According to r2SCAN+U, Li3V5O8 (space group C2/m) has an E_f of -2.40 eV per atom.

According to r²SCAN, TiZn6 (space group R-3m) has an E_f of -0.12 eV per atom.

At the r²SCAN level, Ag2AuGeS4 (space group I-42m) shows an E_f of -0.16 eV per atom.

According to r²SCAN, LaSc3Al4 (space group Pmma) has an E_f of -0.40 eV per atom.

At the r²SCAN level, Y4NiGa (space group P21/m) shows an E_f of -0.34 eV per atom.

At the r2SCAN+U level, CsBe2UCl8 (space group R-3) shows an E_f of -1.96 eV per atom.

At the r²SCAN level, MgGa6Al (space group P4/mmm) shows an E_f of 0.02 eV per atom.

According to r2SCAN+rVV10, TlMnGeSe3 (space group P21/m) has an E_f of -0.52 eV per atom.

At the r²SCAN level, La2YGaN (space group P4/mmm) shows an E_f of -0.97 eV per atom.

According to r2SCAN+rVV10, Rb2Ag2BaI6 (space group C2/m) has an E_f of -1.21 eV per atom.

According to r2SCAN+rVV10, C24H12N2S2 (space group P-1) has an E_f of 0.14 eV per atom.

According to r²SCAN, Ni2Ge (space group P-1) has an E_f of -0.17 eV per atom. Experimentally, Ni2Ge (Pnma) has a formation enthalpy of -111 kJ/mol.

According to r²SCAN, ordered Hf1.5Zr1.5Sn (space group Pmmm) has an E_f of -0.33 eV per atom.

According to r2SCAN+rVV10, Ag2TcI6 (space group R-3) has an E_f of -0.24 eV per atom.

According to r2SCAN+U, Cs2TlCoF6 (space group Immm) has an E_f of -2.53 eV per atom.

At the r²SCAN level, Ag7Sb9O25 (space group R3m) shows an E_f of -1.16 eV per atom.

At the r²SCAN level, ZnTa4S8 (space group F-43m) shows an E_f of -1.18 eV per atom.

At the r²SCAN level, AgCd3Hf3F20 (space group P63/m) shows an E_f of -3.24 eV per atom.

According to r²SCAN, Y2ScAlO (space group P4/mmm) has an E_f of -1.50 eV per atom.

According to r²SCAN, Cu15Al4Si (space group P4/mmm) has an E_f of -0.16 eV per atom.

According to r2SCAN+rVV10, C18H16N2S3 (space group C2/c) has an E_f of -0.01 eV per atom.

According to r²SCAN, YAg2InO4 (space group P-3m1) has an E_f of -1.84 eV per atom.

According to r²SCAN, PtAuGa4 (space group P4/mmm) has an E_f of -0.44 eV per atom.

According to r²SCAN, Y4Ga5Si2 (space group P2/m) has an E_f of -0.71 eV per atom.